DFT results

Calculations on the (101) surface of ScPtSi (Pnma) with DFT-r2SCAN yield a surface energy per unit area of 1.5 J m-2.

With r2SCAN+rVV10, we obtain for Li₃Mg₅PbSb₃ (R3m) a ρ_calc of 4.00 g cm⁻³, a ΔE vs. competing phases of 8 meV/atom and an energy of cohesion of 2.66 eV/atom.

Calculations on K₂ZnTe₂ (Ibam) with G0W0@r2SCAN (with r2SCAN's spin-orbit coupling added) yield a minimum vertical band gap from one-shot GW with spin-orbit coupling of 3.52 eV and a lowest direct bandgap relative to the fundamental bandgap (one-shot GW with spin-orbit interaction) of 0.14 eV.

Calculations on Tb₁₈YOs₃₅Si₃₆ (C2) with DFT-r2SCAN yield a V/N of 17 A^3/atom.

Calculations on LaRu2Al2B (P4/mmm) with DFT-r2SCAN yield a ρ_calc of 6.68 g cm⁻³, a ΔE vs. competing phases of -29 meV/atom, an energy of cohesion of 5.67 eV/atom and an electronic density of states at the Fermi level N(E_F) of 0.32 per eV per atom.

With DFT-r2SCAN, we obtain for Pd₂₀Hg₃P₆ (Fm3̄m) a V/N of 15 A^3/atom.

With DFT-PBEsol, we obtain for YZrSb (I4/mmm) a ΔE_f of -0.9 eV/atom.

With DFT-PBEsol, we obtain for Ni₂PdTe₄ (Fd3̄m) a K_0 of 91 GPa.

With DFT-r2SCAN, we obtain for Li₄PtIn (P6/mmm) a net magnetic moment μ of 0.0 Bohr magnetons per atom.

With r2SCAN+U, we obtain for the fluorine interstitial (Fᵢ) in Ba₂Fe₆O₁₁ (Pnnm) a binding energy E_b of one inserted F atom of 2.00 eV, a relaxation volume of one F interstitial of -0.2 Å³ and a net cell magnetic moment change ΔM for one added F atom of 1 μ_B.

With DFT-r2SCAN, we obtain for OsIrAl2 (Fm-3m) a V/N of 13 A^3/atom.

With r2SCAN+rVV10, we obtain for potassium zinc orthophosphate (Pna2₁) a net magnetic moment μ of 0.0 Bohr magnetons per atom.

Calculations on Mn₃Co₄Ga (Im3̄m) with DFT-r2SCAN yield a mean formation energy of a set of vacancies of 1.63 eV.

With DFT-r2SCAN, we obtain for CoZr₃₁N₃₂ (Pm3̄m) (remark: the magnetic order is undecided) a net magnetic moment μ of 0.0 Bohr magnetons per atom.

With r2SCANh, we obtain for Zr4Mo7O28(SO4) (P1) a net magnetic moment μ of 0.0 Bohr magnetons per atom.

Calculations on the (0001) surface of AlB2-type BaGa₂ (P6/mmm) with DFT-r2SCAN yield a surface energy per unit area of 0.8 J m-2.

Calculations on GaRuO4 (P21/c) (double counting: following, kelvin: 600) with r2SCAN+DMFT at 600 K yield a magnetic-ion contribution to the states at the poorer edge of the DMFT gap (0 if there is no gap or a wide band sets it) of 0.00 %.

With DFT-r2SCAN, we obtain for ytterbium stannate pyrochlore a V/N of 12 A^3/atom.

Calculations on CeZnGe (P6₃/mmc) with DFT-r2SCAN yield an elongation ratio of the Wulff shape of 1, an equilibrium morphology flatness of 1.1, a surface energy weighted by Wulff facet area fractions of 1.07 J m-2, a 5 nm particle formation energy of -0.545 eV/atom and a contribution of {0001} to the surface area of the equilibrium crystal shape (ECS) of 0.2 %.

With DFT-PBEsol, we obtain for A15 Nb₃Si a K_0 of 193 GPa.

Calculations on the (110) surface of titanium (P4₁32) with DFT-r2SCAN yield a surface energy per unit area of 1.9 J m-2. When Ti (phase not stated) is measured, the mean surface energy is 1.7 J/m² (high temperature, printed temperature unit doubtful).

Calculations on caesium hexafluoroantimonate (R3̄) with DFT-r2SCAN yield a r2SCAN electronic dielectric constant of 2.10.

With DFT-r2SCAN, we obtain for AgCu₂SbS₄ (I4̄2m) a ρ_calc of 4.84 g cm⁻³, a ΔE vs. competing phases of 19 meV/atom and an energy of cohesion of 3.38 eV/atom.

Calculations on Mn4Fe3Al (P4mm) with DFT-r2SCAN yield a largest atom-resolved magnetic moment of 3.63 μ_B, a μ_0M_s of 0.00 T and a magnitude of the spin polarization at the Fermi level of 0.00 %.

Calculations on Ba₇YO₈ (Fm3̄m) with r2SCAN+rVV10 yield a net magnetic moment μ of 0.0 Bohr magnetons per atom.

Calculations on β-cadmium diphosphide (P4₃2₁2) with DFT-HSE06 yield a ΔE_f of -0.2 eV/atom.

Calculations on the (101) surface of Ba2MnGe2O7 (P-421m) with r2SCAN+U yield a surface energy per unit area of 0.8 J m-2.

Calculations on ordered Mg₀.₇₅Zn₀.₂₅S (I4̄2m) with the study of doping limits (r2SCAN, against HSE06's band edges) yield a VBM-referenced Fermi energy at the hole-doping limit of 0.38 eV and an E_C − E_F at the n-type doping limit of 0.12 eV.

Calculations on the (301) surface of LiPt₆Zn₂ (P4₂/mnm) with RPBE yield a hydrogen adsorption energy calculated with the RPBE functional of -0.61 eV, a RPBE-calculated adsorption energy E_ads for OOH of 3.328 eV and a RPBE-calculated ΔE_ads(H) − ΔE_ads(OOH) of -3.93 eV.

With DFT-r2SCAN, we obtain for MgCdGe2P4 (I-4) a net magnetic moment μ of 0.0 Bohr magnetons per atom.

Calculations on BaSn₂ (P3̄m1) with r2SCAN+rVV10 yield a K_0 of 39 GPa.

With DFT-r2SCAN, we obtain for TbMgNi (Cmcm) a ΔE_f of -0.3 eV/atom.